Crystal	Symmetry	Case	Functional	Result
Be₂SrK₂F₈	R3̄m	-	DFT (r2SCAN)	lattice constant a 5.368 Å; lattice constant c 20.43 Å
hcp cobalt	-	Sb substitutional, 1 in 36	DFT (r2SCAN)	lattice constant a 2.490 Å; lattice constant c 4.052 Å; mean distance from the doped site to its 12 nearest neighbours 2.581 Å; change in volume per atom 2.801 %
Ag₃Sr₇	P6₃mc	-	DFT (r2SCAN)	lattice constant a 11.31 Å; lattice constant c 7.351 Å
BaCs₂I₄	C2/m	-	DFT (r2SCAN)	lattice constant a 15.37 Å; lattice constant b 5.151 Å; lattice constant c 10.52 Å
AlInSc₂N₄	Cmmm	-	DFT (r2SCAN)	lattice constant a 6.285 Å; lattice constant b 8.917 Å; lattice constant c 3.124 Å
TiSi₃C₄	P3m1	C-site P (site 4 of 8), 12.5% P	DFT (r2SCAN)	lattice constant a 3.176 Å; lattice constant c 21.57 Å; mean distance from the doped site to its 4 nearest neighbours 2.212 Å; change in volume per atom 7.198 %
CaLiSi₂	Pnma	Li-site Mg, 25% Mg	DFT (r2SCAN)	lattice constant a 8.012 Å; lattice constant b 3.801 Å; lattice constant c 10.70 Å; mean distance from the doped site to its 7 nearest neighbours 2.825 Å; change in volume per atom 1.276 %
V₂Sc₂Ge₂N	I4/mmm	-	DFT (r2SCAN)	lattice constant a 3.906 Å; lattice constant c 13.97 Å